When the O48Pb15Sb8SnTm8(10-1) surface [No. 1] is calculated with r²SCAN, the surface energy is 0.82 J/m².